DFT-HSE06 predicts that Hg5ZnTe6 in P3m1 has a calculated gap between the highest occupied and lowest unoccupied levels of 0.124 eV. HISS predicts that a neutral Mg vacancy (4-fold site) in Mg3BN3 in P4/mmm (56-atom cell) has a calculated gap between the highest occupied and lowest unoccupied levels of 0.000 eV, a total spin moment per cell of 2 μ_B and a highest spin moment of any atom of 0.387 μ_B. DFT (LDA) predicts that In incorporated on the Cd sublattice in ordered Rb2Cd0.5Zn0.5Sn in C2/m (In doping level: 16.7%) has a calculated gap between the highest occupied and lowest unoccupied levels of 0.000 eV. r2SCANh gives In5GaNAs5 in P1 (remark: doubtful: the step to a band edge, which was taken from another method's bands, may not hold here) a calculated gap between the highest occupied and lowest unoccupied levels of 0.183 eV.